Calculated properties

| formula | symmetry | system | method | remark | formation energy E_f [eV] |
|---|---|---|---|---|---|
| Ni2AuIn2 | P3m1 | neutral Ni vacancy (next to 4 Au, 4 In and 3 Ni), 30-atom cell, from the pure elements | HSE06 hybrid DFT | doubtful: it includes the strain energy of another functional's geometry | 0.49 |
| RbKPb2As2 | P3m1 | neutral Li interstitial, supercell size: 24 atoms, reference: pure elements | HSE06 hybrid DFT | doubtful: it includes the strain energy of another functional's geometry | 0.33 |
| LiAgPb2Cl6 | R3 | neutral O interstitial, supercell size: 40 atoms, reference: pure elements | HSE06 hybrid DFT | doubtful: it includes the strain energy of another functional's geometry | 1.20 |
| Cu11Ga3 | Pm | neutral Ga vacancy (site 2 of 2), supercell of 28 atoms, under gallium-rich conditions | DFT (PBEsol) | - | 1.91 |
| Ga3SiCN3 | Pm | neutral N-on-Ga antisite (site 1 of 3), 32-atom cell, from the pure elements | r2SCAN meta-GGA | - | 6.86 |
| MgInAl | I4mm | neutral Mg antisite on the Al site, supercell size: 27 atoms, reference: pure elements | OFR2 | doubtful: it includes the strain energy of another functional's geometry | -0.31 |
| Sc3SiC | Pm-3m | neutral Sc vacancy, supercell size: 40 atoms, reference: pure elements | HSE06 hybrid DFT | doubtful: it includes the strain energy of another functional's geometry | 2.28 |
| Sn4PtSe10 | P-3m1 | neutral Sn vacancy (site 2 of 2), supercell size: 45 atoms, reference: pure elements | HSE06 hybrid DFT | doubtful: it includes the strain energy of another functional's geometry | 5.14 |
| Ga3Al4P3Sb4 | Cm | neutral Ga vacancy (next to 2 P and 2 Sb), supercell size: 42 atoms, reference: pure elements | r2SCAN meta-GGA | doubtful: it includes the strain energy of another functional's geometry | 2.73 |
| In3AlP4 | R-3m | neutral interstitial Al, supercell size: 32 atoms, reference: pure elements | SevenNet-0 (machine-learned potential) | - | 0.95 |
| GdH3 | P-3c1 | neutral H vacancy (12-fold site), 24-atom cell, Gd-rich | DFT (PBEsol) | - | 0.09 |
| Mn2FeC6N6 | P-31m | neutral Mn vacancy, supercell size: 30 atoms, reference: pure elements | r2SCAN meta-GGA | doubtful: it includes the strain energy of another functional's geometry | 4.08 |
| MgHgSe2 | Pmn21 | neutral Mg vacancy, supercell size: 32 atoms, reference: pure elements | r2SCAN meta-GGA | - | 5.11 |
| Ge3Si5 | I-42m | neutral Si vacancy (next to 3 Ge and 1 Si), 64-atom cell, Ge-rich | r2SCAN meta-GGA | doubtful | 3.42 |
| MgTa3Fe8 | Cm | neutral Fe vacancy (site 2 of 4), supercell size: 36 atoms, reference: pure elements | r2SCAN meta-GGA | - | 2.65 |
| HfZrSnN | P-6m2 | neutral interstitial Zr, supercell size: 32 atoms, reference: pure elements | HSE06 hybrid DFT | doubtful: it includes the strain energy of another functional's geometry | 5.52 |
| Ti2SiAs3 | P-4m2 | neutral As vacancy (8-fold site), supercell size: 48 atoms, reference: pure elements | optB86b-vdW | doubtful: it includes the strain energy of another functional's geometry | 1.37 |
| GaAl4P4Sb | Cm | neutral P vacancy (site 1 of 4), 30-atom cell, from the pure elements | SevenNet-0 (machine-learned potential) | - | 3.00 |
| ZnHfN2 | I-42d | neutral N vacancy, supercell size: 32 atoms, reference: pure elements | r2SCAN meta-GGA | - | 3.94 |
| LiCrBr4 | - | neutral Cr antisite on the Li site in a sheet, supercell size: 36 atoms, reference: pure elements | r2SCAN+rVV10 | doubtful: it includes the strain energy of another functional's geometry | 1.59 |
| YCuMnGe2 | I-4m2 | neutral Mn vacancy, supercell size: 25 atoms, reference: pure elements | r2SCAN+rVV10 | doubtful: it includes the strain energy of another functional's geometry | 0.89 |
| Au7Ag5 | C2/m | neutral Ag vacancy (next to 2 Ag and 10 Au), 36-atom cell, Au-rich | rev-vdW-DF2 | doubtful: it includes the strain energy of another functional's geometry | 0.75 |
| CaLaY2Ru | P4/mmm | neutral Ca vacancy, 30-atom cell, from the pure elements | r2SCAN meta-GGA | - | 1.10 |
| HfZrN2O | I4mm | neutral Zr vacancy, supercell size: 25 atoms, reference: pure elements | MACE-MPA-0 (machine-learned potential) | - | 9.53 |